[PBEsol on HSE06 geometries] baddeleyite-type hafnia, complex of a Ti-on-Hf substitution and a vacant O site, charge -2, spin 1, on the O site with 4 Hf at a mean 2.20 Å, about C1 symmetry, nucleus: Hf with 6 O at 2.05 to 2.26 Å, 3.25 Å from the atom with the most spin (remark: hardly checked against measurements for such a metal; the isotropic part lacks core polarization): ¹⁷⁷Hf isotropic hyperfine parameter a_iso = -9.33 MHz, ¹⁷⁷Hf anisotropic hyperfine parameter b (A∥ = a + 2b) = 1.22 MHz
[PBEsol on HSE06 geometries] HfZrO4 (Pc), La on Hf's site, polar orthorhombic phase, Hf and Zr in alternate (001) planes, charge +1, spin 1, about C1 symmetry, nucleus: Hf with 7 O at 2.01 to 2.24 Å, 2.2 Å from the atom with the most spin (remark: a lower, rearranged state exists; the defect's images may have set the spin's place; the isotropic part lacks core polarization): ¹⁷⁷Hf isotropic hyperfine parameter a_iso = -8.74 MHz, ¹⁷⁷Hf anisotropic hyperfine parameter b (A∥ = a + 2b) = -0.21 MHz
[HSE06 hybrid DFT] zircon-type hafnium orthosilicate, Al-on-Si substitution, charge 0, spin 1/2, about Cs symmetry, nucleus: Hf with 8 O at 2.09 to 2.35 Å, 2.35 Å from the atom with the most spin (remark: a lower, rearranged state exists; the isotropic part lacks core polarization): ¹⁷⁷Hf isotropic hyperfine parameter a_iso = -10.0 MHz, ¹⁷⁷Hf anisotropic hyperfine parameter b (A∥ = a + 2b) = -0.51 MHz